rSCAN run on Fe8S4Te3Se, 2D form (remark: doubtful: it includes the strain energy of another functional's geometry) finished: enthalpy of mixing from the two-dimensional end members Fe2SSe and Fe2STe of the same structure type = -0.304 meV per atom
DFT (PBEsol) run on Fe4S2TeSe, 2D form (remark: doubtful: the cell and its end members may not have kept one structure) finished: enthalpy of mixing from the two-dimensional end members Fe2SSe and Fe2STe of the same structure type = -0.885 meV per atom